Simulation summary

PET-OMat-S (machine-learned potential) gives Pt2Mo-type Ni<sub>2</sub>V [Immm, #71] an incompressibility of 199 GPa.

PBEsol+DMFT gives Ta5VPd2 [P-4m2] a max. long-lived d moment (PM state) of 0.677 μ_B, a largest instantaneous d-shell magnetic moment of 2.008 μ_B and a mass enhancement m*/m of 1.217.

PET-OMAD-S (machine-learned potential) predicts that ZrPdGa [P63/mmc] has a formation enthalpy of -0.77 eV atom⁻¹.

r²SCAN gives CrB-type YGe an average volume per atom of 22.7 Å3/atom.

PET-OMAD-S (machine-learned potential) gives ordered Ta<sub>3</sub>Al<sub>0.5</sub>Ga<sub>0.5</sub> [Amm2, #38] (superlattice with 1/1 periodicity) an elastic-constant Debye temperature T<sub>D</sub> of 286.7 K.

r²SCAN predicts that Ca<sub>2</sub>MgH<sub>6</sub> (calcium magnesium hydride) [P-3m1, #164] has a formation enthalpy of -0.50 eV atom⁻¹.

SevenNet-0 (machine-learned potential) predicts that CdZn2BiSb [P-3m1] (2 + 2 superlattice) has a C<sub>11</sub> of 48.16 GPa, a C<sub>12</sub> of 31.23 GPa, a C<sub>13</sub> of 35.49 GPa, a C<sub>33</sub> of 54.20 GPa and a C<sub>44</sub> of -9.55 GPa.

r²SCAN predicts that MoAs2 [P63/mmc] has a calculated VBM–CBM gap of 0.00 eV. Experimentally, MoAs2 (C2/m) has a band gap of 0 eV (a metal, no gap).